First-principles data

| Compound | Space group | Theory | Remark | Result |
|---|---|---|---|---|
| AuCN (gold monocyanide) | P6mm, #183 | PBEsol+D3(BJ) | - | enthalpy of formation 0.53 eV/atom |
| SrTiPt2Ga | I-4m2, #119 | HISS | - | volume 20.0 Å3/atom |
| KHBrI | Pm | r²SCAN | without LO-TO splitting | top zone-centre optical mode 1687 cm⁻¹ |
| MgCd2PClI2 | Pm, #6 | r²SCAN | - | enthalpy of formation -0.92 eV/atom |